Crystal, System, Functional, Remark, Result
"slab model of the tetragonal Hf₀.₅Zr₀.₅O₂ (001) surface (P42/nmc, free-standing, 6 cation layers)", "indexed on a 3.6 × 3.6 × 5.2 Å cell, Hf and Zr in alternate planes, with 2 × (O added as a peroxide) on each face per 26 Å² cell", r²SCAN+rVV10, not checked against measurements, cation Bader charge averaged over cation layer 1 on both sides (layer 1 = outermost) 2.60 e; cation Bader charge averaged over cation layer 2 on both sides (layer 1 = outermost) 2.67 e; cation Bader charge averaged over cation layer 3 on both sides (layer 1 = outermost) 2.67 e
a free-standing (100) film of 2 cation layers cut from θ (C2/m) Al2O3, "indexed on a 11.8 × 2.9 × 5.6 Å cell, bare", r²SCAN+rVV10, not checked against measurements, cation Bader charge averaged over cation layer 1 on both sides (layer 1 = outermost) 2.50 e
a free-standing (110) film of 8 cation layers cut from monoclinic (P21/c) HfO2, with 1 × (O added as a peroxide) on each face per 38 Å² cell, r²SCAN+rVV10, not checked against measurements, cation Bader charge averaged over cation layer 1 on both sides (layer 1 = outermost) 2.60 e; cation Bader charge averaged over cation layer 2 on both sides (layer 1 = outermost) 2.65 e; cation Bader charge averaged over cation layer 3 on both sides (layer 1 = outermost) 2.65 e; cation Bader charge averaged over cation layer 4 on both sides (layer 1 = outermost) 2.65 e
a free-standing (100) film of 12 cation layers cut from polar orthorhombic (Pca21) ZrO2, "polar axis c, bare", r²SCAN+rVV10, not checked against measurements, cation Bader charge averaged over cation layer 1 on both sides (layer 1 = outermost) 2.60 e; cation Bader charge averaged over cation layer 2 on both sides (layer 1 = outermost) 2.67 e; cation Bader charge averaged over cation layer 3 on both sides (layer 1 = outermost) 2.68 e; cation Bader charge averaged over cation layer 4 on both sides (layer 1 = outermost) 2.68 e; cation Bader charge averaged over cation layer 5 on both sides (layer 1 = outermost) 2.68 e; cation Bader charge averaged over cation layer 6 on both sides (layer 1 = outermost) 2.68 e
(001)-oriented freestanding β-Ga₂O₃ (C2/m) film 6 cation layers thick, "indexed on a 12.2 × 3.0 × 5.8 Å cell, 2×1 cell, with 1 H2O taken up on each face per 37 Å² cell", r²SCAN+rVV10, not checked against measurements, cation Bader charge averaged over cation layer 1 on both sides (layer 1 = outermost) 1.93 e; cation Bader charge averaged over cation layer 2 on both sides (layer 1 = outermost) 1.95 e; cation Bader charge averaged over cation layer 3 on both sides (layer 1 = outermost) 1.95 e